Simulation summary

SnPt₂Sb₂Te (space group Pm, no. 6) (spin polarization neglected) was studied in r2SCAN, where its mean atomic volume equals 24.0 A^3/atom.
Within r2SCAN, half-Heusler MgLiSb is found to have a mean atomic volume of 24.1 A^3/atom.
Within r2SCAN, MnCaSe₂ (space group P3m1, no. 156) is found to have a mean atomic volume of 26.2 A^3/atom.
Ru₂WLi (space group Fm-3m, no. 225) was studied in r2SCAN, where its mean atomic volume equals 13.5 A^3/atom.